InGa4AlN6 (P3), -0.5% uniaxial strain along [0001]
functional: r2SCAN
computed minimum direct band gap: 2.220 eV

Ga3AlSb2As2 (R3m, No. 160)
functional: ωB97X
computed minimum direct band gap: 4.935 eV

GaAl7P2As6 (Pmm2, No. 25)
functional: r2SCAN
computed minimum direct band gap: 1.733 eV

PtI2Br (C2/c, No. 15), ε_biax = -2% in the (001) plane
functional: PBEsol
remark: doubtful: it relaxed to a cell whose proportions differ from the given one's by over 8%
computed minimum direct band gap: 0.246 eV